First-principles data

Al5CuIr4 in P4/mmm, (1 0 1) facet, d_slab = 8.8 Å; HLE17; workfunction 4.8 eV
Pb2CGe in R3m, (11-20) facet, d_slab = 6.1 Å; r2SCAN+D3(BJ); workfunction 3.2 eV
AuGeP2 in I-42d, (110) surface, 3.9 Å film; optB88-vdW; workfunction 5.3 eV
CoPt5 in Cmmm, (010) surface, 5.8 Å film; N12; workfunction 5.2 eV
Ti3MoCo2Si3 in Amm2, (010) surface, 5.4 Å film; DFT (r2SCAN); workfunction 3.9 eV
V5W4Ru, (101) film, about 9 Å thick ({510} on the underlying cubic axes); DFT-LDA; workfunction 3.6 eV
Sc6MoAs2 in P-62m, (10-10) surface, 6.3 Å film; r2SCAN+SOC; workfunction 3.0 eV
Ca5PdAu4 in P4/mmm, (110) surface, 5.0 Å film; DFT (r2SCAN); workfunction 2.6 eV
double perovskite PtZnLa2O6, (0 1 0) facet, d_slab = 5.7 Å; DFT (r2SCAN); workfunction 5.1 eV
IrGeSe, thin film exposing the (001) face, thickness: approx. 14 Å, indexing: ordered cell; DFT (PBEsol); workfunction 4.8 eV
CoIrMo2 in P4/mmm, (1 1 0) facet, d_slab = 7.6 Å; MS0; workfunction 4.6 eV
Ir2HfMg in Fm-3m, (1 1 0) facet, d_slab = 6.7 Å; DFT (PBEsol); workfunction 4.5 eV
VTe5, nanosheet; DFT (PBEsol); workfunction 4.5 eV
Ti3PN in Cmcm, (1 1 0) facet, d_slab = 12.1 Å; BEEF-vdW; workfunction 3.9 eV
Sn4Ti6Hf in R-3m, (10-11) facet, d_slab = 4.8 Å; hybrid DFT (HSE06); workfunction 4.0 eV
Ir2PdSi2 in P4/mbm, (100) surface, 17.5 Å film; BLYP; workfunction 4.4 eV
TiNiCu2 in P21/m, (010) surface, 7.5 Å film; DFT-LDA; workfunction 4.3 eV
CaPd4In2, (100) film, about 8 Å thick (on the ordered crystal's own axes), with Pb for the outermost In; HISS; workfunction 4.2 eV
Ru2CuAl3, (010) film, about 12 Å thick ({110} on the underlying cubic axes), with W for the outermost Ru; HISS; workfunction 4.8 eV
IrNb4Ti4 in I4/mmm, (1 0 0) facet, d_slab = 9.6 Å; DFT (r2SCAN); workfunction 3.5 eV
NiCoSi in Pnma, (1 1 0) facet, d_slab = 8.8 Å; HSE03; workfunction 4.6 eV
Ag5Cu3 in I4mm, (100) surface, 9.9 Å film; hybrid DFT (HSE06); workfunction 4.1 eV
Ni2Al5, (001) film, about 10 Å thick, with Ga for the outermost Al; HISS; workfunction 4.6 eV
Y4RuCu2Zn in R-3m, (11-20) surface, 7.3 Å film; hybrid DFT (HSE06); workfunction 3.3 eV